## Y₆NiI₁₀ in P1̄, no. 2
r2SCAN+rVV10 results
E(VB) − E(VB−1): 0.07 eV

## K₄CaBr₆ in R3̄c, no. 167
r2SCAN+rVV10 results
E(VB) − E(VB−1): 0.00 eV

## Sr2PdPtO6 in R-3
r²SCAN results
E(VB) − E(VB−1): 0.17 eV

## C₂H₃N₅O₂ in P2₁2₁2₁, no. 19
r2SCAN+rVV10 results
E(VB) − E(VB−1): 0.00 eV

## strontium aluminate (SrAl₂O₄) in Ama2, no. 40
r²SCAN results
E(VB) − E(VB−1): 0.14 eV

## DyAgTe₂ in P4̄2₁m, no. 113
r2SCAN+rVV10 results
E(VB) − E(VB−1): 0.14 eV

## ζ-niobia
r²SCAN results
E(VB) − E(VB−1): 0.16 eV

## Rb₂TiCl₅F in I4mm, no. 107
r2SCAN+rVV10 results
E(VB) − E(VB−1): 0.00 eV

## Ga2TeSeS in Cc
r2SCAN+rVV10 results
E(VB) − E(VB−1): 0.02 eV

## Na₄BeCl₆ in Cc, no. 9
r2SCAN+rVV10 results
E(VB) − E(VB−1): 0.00 eV

## Li₃Mg₂SbS₆ in C2/m, no. 12
r²SCAN results
E(VB) − E(VB−1): 0.02 eV

## ScSbO₄ in C2/c, no. 15
r²SCAN results
E(VB) − E(VB−1): 0.20 eV

## K₃Bi₂V₃O₁₂ in C2/c, no. 15
r²SCAN results
E(VB) − E(VB−1): 0.00 eV

## lithium cadmium borate (LiCdBO₃) in P1̄, no. 2
r²SCAN results
E(VB) − E(VB−1): 0.20 eV

## Ba3InCl3F6 in P63/m
r²SCAN results
E(VB) − E(VB−1): 0.04 eV

## SrHg₂CdF₈ in I4̄m2, no. 119
r²SCAN results
E(VB) − E(VB−1): 0.07 eV

## Cs₆Cd₂O₅ in Cm, no. 8
r2SCAN+rVV10 results
E(VB) − E(VB−1): 0.00 eV

## cadmium telluride (CdTe) in R3̄m, no. 166
r2SCAN+rVV10 results
E(VB) − E(VB−1): 0.00 eV

## KNaPdF₆ in P312, no. 149
r²SCAN results
E(VB) − E(VB−1): 0.01 eV

## hexagonal perovskite Ba₅Ta₄O₁₅
r²SCAN results
E(VB) − E(VB−1): 0.01 eV

## TlInF4 in C2/c
r²SCAN results
E(VB) − E(VB−1): 1.07 eV

## C₂₈H₂₄Cd₂N₆O₁₂ in P1̄, no. 2
r2SCAN+rVV10 results
E(VB) − E(VB−1): 0.15 eV

## lanthanum titanium oxynitride (LaTiO₂N) in I2₁2₁2₁, no. 24
r²SCAN results
E(VB) − E(VB−1): 0.38 eV

## Ba(OH)Br·2H₂O in P4/nmm, no. 129
r2SCAN+rVV10 results
E(VB) − E(VB−1): 0.00 eV